{"formula": "a-SiO₂ (4.1 OH/nm²)", "case": "inhibitor layer of butanethiol (bound by BuSH + OH* → C4H9S* + H2O), 1.45 nm² supercell", "xc": "r²SCAN+rVV10", "remark": "this method missed its lab check on layers' densities and losses; one patch of a glass that a learned potential made; the slab has a lower form; this layer may not form", "reaction energy per added molecule (from 0 to 0.7 per nm²) [eV]": 0.24, "reaction energy per added molecule (from 0.7 to 1.4 per nm²) [eV]": 0.35, "reaction energy per added molecule (from 1.4 to 2.1 per nm²) [eV]": 0.22, "reaction energy per added molecule (from 2.1 to 2.8 per nm²) [eV]": 0.34}
{"formula": "6-atom Mn cluster on the bare AlN(101̄0) surface", "case": "adsorbed without reacting with the surface", "xc": "HSE06+D3(BJ)//r²SCAN+rVV10", "remark": "the same calculation in r2SCAN+rVV10 missed its lab check; a larger cell may hold a lower, longer shape; the program warned about an electronic state", "energy of the heaped or upright form less the flat-lying form [eV]": -0.08}
{"formula": "polar o-Hf₀.₅Zr₀.₅O₂ with 3.12% of the cations replaced by Ca and 1.56% of the O sites left vacant as compensation", "case": "(001) film, +3% epitaxial strain, one Zr₁₆Hf₁₅CaO₆₃ SQS supercell", "xc": "LDA", "remark": "not checked against measurements", "mean static permittivity (at fixed strain)": 26.4, "static permittivity normal to the film (at fixed strain)": 26.7, "mean optical permittivity": 5.26, "static permittivity along the long axis a (at fixed strain)": 22.2, "static permittivity along b (at fixed strain)": 30.2, "static permittivity along the polar axis c (at fixed strain)": 26.7}
{"formula": "solid In(C13H20N2O2)Cl (C13H20N2O2 has SMILES CC([O-])=CC(C)=NCCCN=C(C)C=C(C)[O-])", "case": "molecular solid, P1̄, 4 f.u. per primitive cell", "xc": "rev-vdW-DF2", "density [g/cm³]": 1.711}
{"formula": "amorphous In-Zn-O with In:Zn = 2:1", "case": "Zn atom (bonded to 4 O; 3.68 Å from the defect) at an O vacancy (charge 0; the missing O was bonded to 3 In; nearest metals In at 1.6 Å, In at 2.0 Å, In at 2.3 Å, In at 3.6 Å and In at 3.6 Å)", "xc": "r2SCAN", "remark": "not checked against measurements; a learned potential made the glass; it may ionize in a larger cell; with the core hole its sign may differ", "initial-state Zn 1s binding-energy shift (relative to its element's mean in the defect-free film) [eV]": 0.01, "initial-state Zn 1s binding-energy shift (relative to the same atom without the defect) [eV]": 0.08}
{"formula": "pristine Ru(0001)", "case": "bis(ethylcyclopentadienyl)ruthenium adsorbed on a full inhibitor layer of 1,3-dimethylimidazol-2-ylidene (bound by IMe → C5H7N2* + ½ H2; 3.8 per nm²), less one molecule per cell,, 1.57 nm² supercell", "xc": "transition-state theory on r²SCAN+rVV10", "remark": "not checked against measurements; with estimated vibrations", "Arrhenius activation energy of molecular desorption (250 °C) [eV]": 0.91, "log10 of the prefactor of molecular desorption in s⁻¹ (250 °C)": 18.2, "log10 of the rate constant of molecular desorption in s⁻¹ (150 °C)": 7.4, "log10 of the rate constant of molecular desorption in s⁻¹ (250 °C)": 9.5, "log10 of the rate constant of molecular desorption in s⁻¹ (350 °C)": 10.9}
{"formula": "gas-phase reaction Ca(NEt2)2 → Ca(NEt2) + NEt2", "xc": "ωB97M(2)//PBE0-D3(BJ)", "remark": "not checked against measurements", "bond dissociation enthalpy at 298 K [kJ/mol]": 276.0}
{"formula": "W", "sg": "Im3̄m, No. 229", "case": "under uniaxial tension along [100], all other stress components relaxed", "xc": "r2SCAN", "transverse strain (along [010], at 1% tensile strain) [%]": -0.3, "transverse strain (along [010], at 2.5% tensile strain) [%]": -0.7, "transverse strain (along [010], at 5% tensile strain) [%]": -1.3, "transverse strain (along [010], at 7.5% tensile strain) [%]": -2.0, "transverse strain (along [010], at 10% tensile strain) [%]": -2.7, "transverse strain (along [010], at 12.5% tensile strain) [%]": -3.6}
{"formula": "H atom transfer from adsorbed CH₃NH₂ to the Al-terminated RuAl(100) surface, leaving CH₂NH₂*", "xc": "harmonic transition-state theory on optB88-vdW//rev-vdW-DF2", "remark": "the same calculation in rev-vdW-DF2 missed its lab check on barriers", "log10 of the backward rate constant in s⁻¹ (300 °C, per site at unit coverages)": -0.9, "log10 of the reaction probability per collision from the gas (300 °C)": -7.1}
{"formula": "encounter complex in the gas-phase silyl-transfer reaction between AlH(CH₃)₂ and SiH₂Cl₂ yielding Al(SiHCl₂)(CH₃)₂ and H₂", "case": "singlet state", "xc": "PW6B95-D3(BJ)//ωB97X-D3(BJ)", "remark": "not checked against measurements", "enthalpy at 298 K relative to the separated reactants [kJ/mol]": -34.3}
{"formula": "HF₂⁻-mediated Si–N bond breaking in the SiF₃-NH₂ cluster model of silicon nitride in water", "case": "3 additional explicit H₂O, etchant at 1 mol L⁻¹, alternative pathway (associative) rather than the lowest found", "xc": "r²SCAN-D4/SMD//B3LYP-D4", "remark": "this method missed its lab check; rough, as a constrained structure stands in for a saddle; ωB97M-V's Si-N barriers are far below those from measured etch rates", "Gibbs energy barrier at 25 °C (largest rise from the reactants or any minimum reached first) [kJ/mol]": 60.5}
{"formula": "bare Cu(100)", "case": "ordered monolayer of the carboxylic acid C5H10O2 (R-COOH → RCOO* + ½ H2, R = butyl), 5.26 molecules per nm², 2 per cell", "xc": "BEEF-vdW on rev-vdW-DF2 geometries", "remark": "this kind of calculation missed its lab check; such changes were mostly too negative", "change in work function on coating [eV]": -0.71}